In the lab, Cr (Im-3m) shows a bulk modulus of 160.2 GPa. GGA-PBE predicts that bcc elemental chromium has a bulk modulus B0 of 259 GPa.